DFT results

Compound & Space group & System & Method & Remark & Result \\
\hline
polar orthorhombic (Pca21) ZrO2 with Ca on 3.12% of the cation sites and compensating vacancies on 1.56% of the O sites & - & (001) film at +2% biaxial strain, one quasi-random Zr31CaO63 cell, uniform polarization reversal with oxygen crossing the cation planes, through Pbcm & r2SCAN meta-GGA & the same calculation in r2SCAN+rVV10 missed its lab check; real films switch at far lower fields & intrinsic coercive field from the maximum slope of the switching path, forward 15.4 MV/cm; ideal coercive field from the steepest point of the switching energy profile, backward 15.3 MV/cm \\
In-Zn-O in the amorphous phase (In:Zn at. ratio 1:5) & - & O atom (neighbours Zn at 1.98 Å (which has 4 O), Zn at 2.03 Å (4 O), In at 2.11 Å (3 O), In at 2.34 Å (5 O); 3.35 Å from the defect) at an O vacancy holding one H (charge 0; as H on metal; the missing O was bonded to 1 In and 2 Zn; nearest metals In at 1.7 Å, Zn at 2.2 Å, Zn at 2.5 Å, Zn at 2.6 Å and Zn at 3.1 Å) & r2SCAN meta-GGA & not checked against measurements; a learned potential made the glass; this form is never the stable one in HSE06 & isotropic hyperfine interaction constant of the ¹⁷O nucleus -20.6 MHz; smallest-magnitude principal value of the ¹⁷O hyperfine tensor -10.2 MHz; intermediate-magnitude principal value of the ¹⁷O hyperfine tensor -10.6 MHz; largest-magnitude principal value of the ¹⁷O hyperfine tensor -41.0 MHz \\
Ti-substituted wurtzite Al$_{0.67}$Sc$_{0.33}$N (cation-site fraction 12.5%) with compensating cation vacancies (cation-site fraction 4.17%) & - & stress-free, one quasi-random Al24Sc16Ti6N48 cell, uniform polarization reversal through the layered hexagonal structure & r2SCAN+rVV10 & this method missed its lab check; real films switch at far lower fields & intrinsic coercive field from the maximum slope of the switching path, forward 4.4 MV/cm; ideal coercive field from the steepest point of the switching energy profile, backward 3.7 MV/cm \\
O vacancy near the SiO$_2$/4H-SiC(11-20) interface & - & 1.7 Å into the amorphous SiO2 from interface 2, at a site bonded to 2 Si & TASK & one site in one model; the defect moves or rebonds away from this site; the same calculation in HSE06 missed its lab check & thermodynamic charge-state transition energy (+2/0) measured from the valence band top of 4H-SiC 0.80 eV \\
a-InGaZnO (In:Ga:Zn = 10:1:1) & - & O atom (bonded to 1 In and 2 Ga; 3.41 Å from the defect) at an O vacancy holding two H (charge +2; as one H on metal and a hydroxyl; the missing O was bonded to 3 In; nearest metals In at 1.8 Å, In at 2.3 Å, In at 2.3 Å, In at 3.2 Å and In at 3.6 Å) & r2SCAN meta-GGA & not checked against measurements; a learned potential made the glass; without the cell's charged background, about 0.2 eV higher per unit of positive charge; with the core hole its sign may differ & initial-state O 1s binding energy relative to the average for oxygen in the defect-free film 0.20 eV; O 1s binding energy shift in the initial-state approximation, relative to the same atom without the defect 0.13 eV \\
ordered Hf$_{0.5}$Zr$_{0.5}$O$_2$ & Pc & tungsten atom occupying a hafnium lattice site, net spin 2 μB at charge -2 and 1 μB at charge -3 & HISS & one charge is never the lowest (negative U); the host also self-traps holes; such values missed their lab check & vertical transition energy for radiative hole capture, initial charge state -3 4.44 eV \\
gaseous Nb(NEt2)3 & - & name: tris(diethylamido)niobium & binary-encounter-Bethe (BEB) theory on Hartree-Fock orbitals with an ωB97M-V threshold & not checked against measurements; Hartree-Fock's electronic state may differ from DFT's & 8 eV total electron ionisation (EI) cross-section 0.580 Å²; 10 eV total electron ionisation (EI) cross-section 1.53 Å²; 12 eV total electron ionisation (EI) cross-section 2.91 Å²; 15 eV total electron ionisation (EI) cross-section 6.57 Å²; 20 eV total electron ionisation (EI) cross-section 15.8 Å²; 30 eV total electron ionisation (EI) cross-section 29.7 Å² \\
amorphous Al2O3 with 7.2 F per nm² & - & reaction AlH2* + F* + H2(g) → AlH3* + HF(g) at a top Al atom (originally bonded to 2 O and 2 F), 1.11 nm² cell & HSE06-D3(BJ)//r2SCAN+rVV10 & not checked against measurements; a state may be metastable; one patch of a glass that a learned potential made; the surface is metastable, as it has a lower form & energy of reaction for ligand uptake 2.34 eV \\
gaseous Al(Me-amd) & - & name: (N,N'-dimethylacetamidinato)aluminium & ωB97M-V without VV10//ωB97X-D3(BJ) & not checked against measurements & rotationally averaged electronic polarisability in the static limit 16.7 Å^3 \\
single Mn adatom at a close-packed step on vicinal Cu(100) & - & - & transition-state theory on r2SCAN+rVV10 & this method missed its lab check on barriers; the prefactor is assumed, and may be tenfold off & step-down rate per path via exchange with a step-edge atom at 25 °C 960 s⁻¹; step-down rate per path via exchange with a step-edge atom at 100 °C 80000 s⁻¹; step-down rate per path via exchange with a step-edge atom at 250 °C 1.2e+07 s⁻¹; step-down rate per path via exchange with a step-edge atom at 400 °C 2e+08 s⁻¹ \\
gaseous CH3OO⁺ & - & triplet, cation of: methylperoxyl radical & r2SCAN-D4//ωB97X-D3(BJ) & the singlet is spin-contaminated, so the true gap may differ much; the ion is at best metastable & ΔE$_{elec}$(singlet − triplet) 0.25 eV \\
clean (110)-oriented RuAl surface & - & surface Ru atom (bonded to 6 Al and 4 Ru, and to Si of the adsorbate; level with the adsorbate-free surface's top heavy atom) beside intact adsorbed Si(OEt)4, coverage 1.00 per nm² & PBEsol ΔSCF on r2SCAN+rVV10 geometries & its lab check passed, but had no case like this; its calibration, in a metal, may not carry over; at best metastable, as a reacted form is lower & Ru 3d5/2 XPS peak position on a Fermi-referenced binding-energy scale calibrated with one measured line 278.73 eV \\
adsorption structure of O$_3$ on bare, non-hydroxylated β-Si$_3$N$_4$(0001) & - & coverage 0.67 per nm², reacted: split into O (on Si) and O2 (on N and Si), 1 O-O bond opened & RPBE-D3//r2SCAN+rVV10 & not checked against measurements; the surface is metastable, as it has a lower form; other products may be lower & adsorption energy of the reacted state relative to the gas-phase molecule (negative if exothermic) -4.79 eV \\
SiCl4 adsorbed on amorphous InGaZnO4 with 6.9 OH per nm² & - & coverage 0.86 per nm², intact & RPBE-D3//r2SCAN+rVV10 & not checked against measurements; one small patch, and a learned potential made the glass; the surface is metastable, as it has a lower form; at best metastable, as a reacted form is lower in r2SCAN+rVV10 & electronic adsorption energy ΔE$_{ads}$, exothermic negative -0.68 eV \\
splitting of surface-bound PO into adsorbed oxygen and phosphorus atoms on Al/Sc-terminated Al$_3$Sc(111) & - & - & harmonic transition-state theory on optB88-vdW//rev-vdW-DF2 & the same calculation in rev-vdW-DF2 missed its lab check on barriers; the saddle has no imaginary mode on a rigid slab & log10 of the forward rate constant in s⁻¹ at 200 °C 10.7; log10 of the forward rate constant in s⁻¹ at 300 °C 11.1; log10 of the forward rate constant in s⁻¹ at 400 °C 11.4; log10 of the site-normalized backward rate constant in s⁻¹ at unit coverages, 300 °C -7.1 \\
single Y atom on freestanding pristine monolayer 1H-MoTe$_2$ & - & - & r2SCAN+rVV10 & not checked against measurements; a trap on the path costs more to leave; assumes that the spin changes freely & through-plane migration barrier across the sheet from the landing site 0.87 eV \\
diamond (carbon) & - & tungsten interstitial, neutral, 1e20 defects/cm³ & r2SCAN + T-matrix and Boltzmann transport & this method missed its lab check & lattice thermal conductivity κ$_L$ at 200 K 414 W/m-K; lattice thermal conductivity κ$_L$ at 400 K 329 W/m-K; lattice thermal conductivity κ$_L$ at 600 K 312 W/m-K \\
gaseous AlMe3(py) & - & name: trimethyl(pyridine)aluminium & PBE0-D3(BJ)//ωB97X-D3(BJ) & not checked against measurements & first vertical ionization energy 8.32 eV; adiabatic ionisation energy 7.42 eV; EA (vertical) 0.38 eV; electron affinity (adiabatic) 0.83 eV; E(neutral) − E(anion) at the anion's equilibrium geometry 1.08 eV \\
the reaction CHNH2* → CNH2* + H* on Si-terminated MnP-type RhSi(011) (axes b < a < c) & - & - & RPBE//rev-vdW-DF2 & not checked against measurements & reaction energy relative to isolated adsorbed species, without coadsorbate interactions 0.57 eV \\
nitrogen interstitial in the subsurface region of Ru(0001) & - & 1.7 N atoms/nm², most stable site up to 2.15 Å deep & BEEF-vdW on rescaled rev-vdW-DF2 geometries & the same calculation in rev-vdW-DF2 missed its lab check on pure metals & absorption energy of N relative to NH$_3$(g) − 3/2 H$_2$(g) (negative = exothermic) 2.03 eV; energy relative to the adsorbed state N* 2.20 eV \\
sylvanite (AuAgTe$_4$) & - & r2SCAN structure, axes b < a < c & LAK + Boltzmann transport with a constant relaxation time & the same calculation in r2SCAN missed its lab check on Hall coefficients for a constant mean free path; without dispersion, so weakly bound layers or chains may lie too far apart; its Fermi surface is small, so slight doping could change this greatly; it has a gap, or nearly one, in some functional, so may be no metal; so anisotropic that a polycrystal's value can lie far from the mean & 295 K ordinary Hall coeff. (low field, avg. over directions, − for electrons, + for holes) -335 ×10⁻¹⁰ m³/C \\
tungsten & Pm-3n & fluorine interstitial, under 1 bar each of HF and H2, if no compound forms & RPBE on rescaled r2SCAN geometries & not checked against measurements & log10 of the equilibrium concentration of dissolved F in atoms per host atom at 100 °C -74.7; log10 of the equilibrium concentration of dissolved F in atoms per host atom at 400 °C -43.6; log10 of the equilibrium concentration of dissolved F in atoms per host atom at 800 °C -29.0 \\
the gas-phase dissociative electron attachment e⁻ + MnBr(CO)3 → Mn(CO)3 + Br⁻ & - & - & B2GP-PLYP-D3(BJ)//ωB97X-D3(BJ) & not checked against measurements; the double hybrid and the other functionals disagree; spin-contaminated & 0 K thermochemical threshold energy 1.15 eV \\
a-InGaZnO (In:Ga:Zn = 4:2:3) & - & O atom (bonded to 1 Ga and 2 Zn; 2.65 Å from the defect) at interstitial H (charge -1; as H on metal; nearest metals Zn at 1.7 Å, In at 2.0 Å, Zn at 2.4 Å, Ga at 3.2 Å and In at 3.2 Å) & LAK on r2SCAN geometries & such values missed their lab check; a learned potential made the glass; usually not the lowest form at this charge; the sign means little, as η is near 1 & NQCC C_Q for ¹⁷O 4.70 MHz \\
4H-SiC(0001), with one OH on each top Si atom & - & recoil ejection of OH from the surface, kick along the outward normal to the group OH as a whole, which has 1 O-Si bond to the surface and whose O lies 0.41 Å below the highest atom, 0.98 nm² cell at 0 K, one trajectory after a recoil of 6.957 eV & r2SCAN molecular dynamics & - & magnetic moment summed over the atomic spheres of the OH at 6.34 fs 0.00 μ_B; magnetic moment summed over the atomic spheres of the OH at 13.87 fs 0.00 μ_B; magnetic moment summed over the atomic spheres of the OH at 22.73 fs 0.38 μ_B; magnetic moment summed over the atomic spheres of the OH at 33.23 fs 0.54 μ_B; magnetic moment summed over the atomic spheres of the OH at 46.73 fs 0.64 μ_B; magnetic moment summed over the atomic spheres of the OH at 61.73 fs 0.64 μ_B \\
near-interface H_i at the GaN(0001)/pseudomorphic Al$_{0.25}$Ga$_{0.75}$N interface & - & 0.1 Å into the Al0.25Ga0.75N from interface 2, the N face, (000-1), of GaN against Al0.25Ga0.75N, bonded to 1 Ga + 1 N at charge +1, bonded to 1 Al + 2 Ga at charge -1 & TASK & one site in one model; shallow levels aren't counted & stable charge state at the VBM of GaN 1 e; q(E$_F$ = E$_{CBM}$), GaN -1 e \\
homogeneous gas reaction in which Ru(CH$_2$CHCHCH$_2$)(CO)$_2$ oxidatively adds HI to afford RuH(CH$_2$CHCHCH$_2$)I(CO)$_2$ & - & - & PBE0-D3(BJ)//ωB97X-D3(BJ) & the same calculation in ωB97M-V missed its lab check on transition metals' reaction enthalpies; a species has a lower, rearranged form; the path may end in a higher isomer of the product & enthalpy of reaction at 298 K -142.5 kJ/mol \\
clean TiSi$_2$(001) with the C54 structure & - & tricarbonyl(trimethylenemethane)ruthenium adsorbed on a full inhibitor layer of aniline (bound by aniline → C6H6N* + H*; 4.5 per nm²), less one molecule per cell,, 1.57 nm² cell & r2SCAN+rVV10 & the slab has a lower form & minimum O(molecule)–H(inhibitor) distance 2.63 Å; height of the precursor Ru atom above the topmost heavy atom of the undisturbed layer 1.3 Å; Bader charge of the adsorbate -0.04 e \\
amorphous HfO2 with 6.7 OH per nm² & - & reaction Hf(NMe2)4 → HfC8H24N4(H)* (in which the surface's O-H bond parts, with what it took from the surface in brackets; Hf(NMe2)4 = tetrakis(dimethylamido)hafnium) at a full inhibitor layer of butanethiol (bound by BuSH + OH* → C4H9S* + H2O; 3.3 per nm²), 1.19 nm² cell & ωB97M-V//r2SCAN+rVV10 & not checked against measurements; one patch of a glass that a learned potential made & reaction energy from the separated reactants to the adsorbed products -1.96 eV \\
In-Ga-O in the amorphous phase (In:Ga at. ratio 1:5) & - & Ga atom (neighbours O at 1.94, 1.94, 1.98, 1.98 and 2.00 Å; nearest metal Ga at 2.91 Å; 2.5 Å from the defect) at an O vacancy (charge +2; the missing O was bonded to 3 Ga; nearest metals Ga at 2.0 Å, Ga at 2.1 Å, Ga at 2.5 Å, In at 3.0 Å and Ga at 3.3 Å) & r2SCAN meta-GGA & such values missed their lab check; a learned potential made the glass & NQCC C_Q for Ga-71 23.6 MHz; η$_Q$ 0.04 \\
CoCl(NH$_3$) + Cl channel of gas-phase CoCl$_2$(NH$_3$) dissociation & - & - & CCSD(T)//ωB97X-D3(BJ) & not checked against measurements & bond dissociation energy at 0 K 3.66 eV \\
gas-phase dissociation BCl3(NHMe2)⁻ (in loosely held pieces) → BCl2(NHMe2)⁻ (as loosely held pieces) + Cl & - & - & ωB97M-V//ωB97X-D3(BJ) & not checked against measurements; the ion is at best metastable; a dipole-bound anion wouldn't show in this basis & energy of dissociation at 0 K 4.08 eV \\